SiH3(NiPr2) on clean Rh(111) (molecularly adsorbed at 1.01 per nm²) was studied in r2SCAN+rVV10 (remark: at best metastable, as a reacted form is lower in r2SCAN+rVV10), where its deformation energy of the surface equals 0.01 eV, its deformation energy of the adsorbate equals 0.03 eV, its interaction energy of the deformed adsorbate and surface equals -1.08 eV and its nonlocal dispersion term of the adsorption energy equals -0.69 eV.

Within r2SCAN+rVV10, Mo(C6H6)2 adsorbed on Ru(0001), with a full layer of H in fcc hollows (coverage 0.99 per nm², intact) is found to have a deformation energy of the surface of 0.00 eV, a deformation energy of the adsorbate of 0.01 eV, an interaction energy of the deformed adsorbate and surface of -1.12 eV and a nonlocal dispersion term of the adsorption energy of -0.57 eV.

Within r2SCAN+rVV10, Al(NMe2)3 adsorbed on hydroxylated α-Al2O3(0001), with 15.3 bridging OH per nm² (molecularly adsorbed at 0.73 per nm²) is found to have a deformation energy of the surface of 0.85 eV, a deformation energy of the adsorbate of 1.37 eV, an interaction energy of the deformed adsorbate and surface of -4.13 eV and a nonlocal dispersion term of the adsorption energy of -0.74 eV.

Si3H8 on clean Cu(111) (molecularly adsorbed at 1.14 per nm²) was studied in r2SCAN+rVV10 (remark: partly dissociated, with a bond stretched by over 18%), where its deformation energy of the surface equals 0.19 eV, its deformation energy of the adsorbate equals 3.58 eV, its interaction energy of the deformed adsorbate and surface equals -5.80 eV and its nonlocal dispersion term of the adsorption energy equals -0.66 eV.

N2 adsorbed on fluorinated monoclinic ZrO2(-111), with 18.0 F per nm² (coverage 0.75 per nm², intact) was studied in r2SCAN+rVV10 (remark: the surface is metastable, as it has a lower form), where its deformation energy of the surface equals 0.06 eV, its deformation energy of the adsorbate equals 0.00 eV, its interaction energy of the deformed adsorbate and surface equals -0.29 eV, its nonlocal dispersion term of the adsorption energy equals -0.13 eV, its zero-point energy change on adsorption equals 0.04 eV and its highest harmonic wavenumber of the adsorbate equals 2439 cm-1.

MgCp2 adsorbed on bare β-Ga2O3(010) (molecularly adsorbed at 0.73 per nm²) was studied in r2SCAN+rVV10 (remark: partly dissociated, with a bond stretched by over 18%; the surface is metastable, as it has a lower form), where its deformation energy of the surface equals 1.72 eV, its deformation energy of the adsorbate equals 3.63 eV, its interaction energy of the deformed adsorbate and surface equals -8.65 eV and its nonlocal dispersion term of the adsorption energy equals -0.69 eV.

Si2H6 adsorbed on α-cristobalite SiO2(101) with 4.9 Si-CH3 per nm² (molecularly adsorbed at 0.61 per nm²) was studied in r2SCAN+rVV10, where its deformation energy of the surface equals 0.02 eV, its deformation energy of the adsorbate equals 0.00 eV, its interaction energy of the deformed adsorbate and surface equals -0.28 eV and its nonlocal dispersion term of the adsorption energy equals -0.22 eV.

BCl3 adsorbed on bare cubic TaN(100), distorted (coverage 0.65 per nm², intact) was studied in r2SCAN+rVV10 (remark: distant slab atoms move, so it may depend on the cell's size; the thin slab distorts; the surface is metastable, as it has a lower form; a bond of the surface opens), where its deformation energy of the surface equals 0.36 eV, its deformation energy of the adsorbate equals 2.12 eV, its interaction energy of the deformed adsorbate and surface equals -5.63 eV, its nonlocal dispersion term of the adsorption energy equals -0.46 eV, its zero-point energy change on adsorption equals 0.02 eV and its highest harmonic wavenumber of the adsorbate equals 1048 cm-1.

Si2H6 on p(2×1)-O/Mo(110), 0.5 ML O in threefold hollows (molecularly adsorbed at 0.89 per nm²) was studied in r2SCAN+rVV10 (remark: partly dissociated, with a bond stretched by over 18%), where its deformation energy of the surface equals 0.68 eV, its deformation energy of the adsorbate equals 2.80 eV, its interaction energy of the deformed adsorbate and surface equals -5.34 eV and its nonlocal dispersion term of the adsorption energy equals -0.54 eV.

BCl3 adsorbed on hydroxylated monoclinic HfO2(001), with 7.6 bridging OH per nm² (coverage 0.95 per nm², intact) was studied in r2SCAN+rVV10, where its deformation energy of the surface equals 1.27 eV, its deformation energy of the adsorbate equals 2.24 eV, its interaction energy of the deformed adsorbate and surface equals -5.54 eV, its nonlocal dispersion term of the adsorption energy equals -0.42 eV, its zero-point energy change on adsorption equals 0.03 eV and its highest harmonic wavenumber of the adsorbate equals 1050 cm-1.

GaEt3 adsorbed on bare Ge(100), with buckled dimers (p(2×2)) (molecularly adsorbed at 0.78 per nm²) was studied in r2SCAN+rVV10 (remark: at best metastable, as a reacted form is lower in r2SCAN+rVV10), where its deformation energy of the surface equals 0.16 eV, its deformation energy of the adsorbate equals 0.52 eV, its interaction energy of the deformed adsorbate and surface equals -1.92 eV and its nonlocal dispersion term of the adsorption energy equals -0.50 eV.

Within r2SCAN+rVV10, H2 adsorbed on Si(100)-(2×1), with one H on each dimer atom (coverage 0.85 per nm², intact) is found to have a deformation energy of the surface of 0.00 eV, a deformation energy of the adsorbate of 0.00 eV, an interaction energy of the deformed adsorbate and surface of -0.04 eV, a nonlocal dispersion term of the adsorption energy of -0.04 eV, a zero-point energy change on adsorption of 0.04 eV and a highest harmonic wavenumber of the adsorbate of 4394 cm-1.